r2SCAN run on tungsten-tantalum metallic glass (64 at.% W and 36 at.% Ta) (remark: a learned potential made the glass; some cells are partly ordered) finished: Kubo-Greenwood resistivity at 300 K = 142 micro-ohm cm